{"formula": "HfZr2TiO8", "sg": "Pm", "case": "+2% biaxial strain parallel to (001)", "xc": "r2SCAN", "remark": "without LO-TO splitting", "highest phonon wavenumber at q = 0 (without LO–TO splitting) [cm^-1]": 960}
{"formula": "Ca2NiAuN", "sg": "P4/mmm", "xc": "SevenNet-l3i5 (machine-learned potential)", "remark": "without LO-TO splitting", "highest phonon wavenumber at q = 0 (without LO–TO splitting) [cm^-1]": 685}
{"formula": "Hf3ZrCN3", "sg": "Pmmm", "xc": "MACE-MPA-0 (machine-learned potential)", "remark": "without LO-TO splitting", "highest phonon wavenumber at q = 0 (without LO–TO splitting) [cm^-1]": 551}
{"formula": "CdSiN2", "sg": "I-42d", "xc": "PBEsol", "remark": "without LO-TO splitting", "highest phonon wavenumber at q = 0 (without LO–TO splitting) [cm^-1]": 896}
{"formula": "GeSi2", "sg": "I41/amd", "case": "under an applied pressure of 1 GPa", "xc": "r2SCAN", "remark": "without LO-TO splitting", "highest phonon wavenumber at q = 0 (without LO–TO splitting) [cm^-1]": 496}
{"formula": "AgAlS2", "sg": "P3m1", "case": "+1.5% biaxial strain in the (0001) plane", "xc": "r2SCAN", "remark": "without LO-TO splitting", "highest phonon wavenumber at q = 0 (without LO–TO splitting) [cm^-1]": 431}
{"formula": "Mo2Si3C5", "sg": "R3m", "xc": "r2SCAN", "remark": "without LO-TO splitting", "highest phonon wavenumber at q = 0 (without LO–TO splitting) [cm^-1]": 797}
{"formula": "MgLaIrGe2", "sg": "I-4m2", "xc": "HSE06", "remark": "without LO-TO splitting", "highest phonon wavenumber at q = 0 (without LO–TO splitting) [cm^-1]": 315}
{"formula": "InB3AsSb3", "sg": "P3m1", "xc": "r2SCAN", "remark": "without LO-TO splitting", "highest phonon wavenumber at q = 0 (without LO–TO splitting) [cm^-1]": 640}
{"formula": "pyrite-type SnO2", "sg": "Pa-3", "case": "applied [110]–[001] shear of +1.5%", "xc": "HISS", "remark": "without LO-TO splitting", "highest phonon wavenumber at q = 0 (without LO–TO splitting) [cm^-1]": 704, "observed": "unstrained SnO2 (rutile, P42/mnm): highest zone-centre phonon = 777 cm⁻¹ (single crystal, B2g mode)"}
{"formula": "Ga3AlAsSb3", "sg": "Pmm2", "case": "+1.2% biaxial strain parallel to (100)", "xc": "SevenNet-0 (machine-learned potential)", "remark": "without LO-TO splitting", "highest phonon wavenumber at q = 0 (without LO–TO splitting) [cm^-1]": 291}
{"formula": "BaYPd2P2", "sg": "P-3m1", "xc": "PBEsol", "remark": "without LO-TO splitting", "highest phonon wavenumber at q = 0 (without LO–TO splitting) [cm^-1]": 309}
{"formula": "Mg3ZnO4", "sg": "C2/m", "case": "+0.75% biaxial strain parallel to (100)", "xc": "PBEsol", "remark": "without LO-TO splitting", "highest phonon wavenumber at q = 0 (without LO–TO splitting) [cm^-1]": 542}
{"formula": "ZnN2F2", "sg": "C2/m", "case": "under an applied pressure of 2 GPa", "xc": "vdW-DF2", "remark": "doubtful: the cell isn't fully relaxed; without LO-TO splitting", "highest phonon wavenumber at q = 0 (without LO–TO splitting) [cm^-1]": 2418}
{"formula": "CaLa2HfO6", "sg": "R3", "xc": "r2SCAN", "remark": "without LO-TO splitting", "highest phonon wavenumber at q = 0 (without LO–TO splitting) [cm^-1]": 667}
{"formula": "Cs2K3NaH4Cl2", "sg": "C2", "xc": "r2SCAN+D4", "remark": "without LO-TO splitting", "highest phonon wavenumber at q = 0 (without LO–TO splitting) [cm^-1]": 942}